DFT results

MoO<sub>2</sub> (molybdenum(IV) oxide) [P6<sub>3</sub>/mmc, no. 194], (0001) slab
functional: r2SCAN+D4
ionization energy: 6.63 eV

(0001) TlGe<sub>2</sub>Te<sub>3</sub> surface [P-31m, no. 162]
functional: r2SCAN+rVV10
ionization energy: 3.85 eV

(001) RbAgCdTe<sub>2</sub> surface [Pnma, no. 62]
functional: r2SCAN+rVV10
ionization energy: 3.74 eV

(0001) NaLiYScSeS<sub>3</sub> surface [R-3m, no. 166]
functional: DFT (r2SCAN)
ionization energy: 4.54 eV

HgZn3O4 [Pmn21], (010) surface
functional: DFT (r2SCAN)
ionization energy: 5.90 eV

TlBiTe<sub>2</sub> (thallium bismuth ditelluride) [R-3m, no. 166], (0001) slab
functional: r2SCAN+rVV10
ionization energy: 4.27 eV

(01-12) Al<sub>2</sub>(CN<sub>2</sub>)<sub>3</sub> surface [R-3c, no. 167]
functional: DFT (r2SCAN)
ionization energy: 6.83 eV

(010) LiHgTiNbO<sub>6</sub> surface [Pc, no. 7]
functional: DFT (r2SCAN)
ionization energy: 7.00 eV

(101) BaThTe<sub>3</sub> surface [Pnma, no. 62]
functional: DFT (r2SCAN)
ionization energy: 5.36 eV

(001) CdSe<sub>2</sub> surface [Pbca, no. 61]
functional: DFT (r2SCAN)
ionization energy: 5.22 eV

(100) tetragonal yttrium(III) phosphate surface
functional: DFT (r2SCAN)
ionization energy: 7.54 eV

LiAlF<sub>4</sub> (lithium aluminum tetrafluoride) [P2<sub>1</sub>/c, no. 14], (11-1) slab
functional: r2SCAN+rVV10
ionization energy: 9.64 eV